Calculated properties

α-Al2O3 in R-3c, Ga on Al's site next to a vacancy of Al, charge -1, spin 1, about C1 symmetry, nucleus: O with 4 Al at 1.86 to 2.01 Å, 2.5 Å from the atom with the most spin by DFT-HSE06 => principal ¹⁷O hyperfine value (smallest in size) 0.76 MHz, principal ¹⁷O hyperfine value (middle in size) 0.91 MHz, principal ¹⁷O hyperfine value (largest in size) -25.8 MHz, core-polarization part of the isotropic ¹⁷O hyperfine coupling 7.37 MHz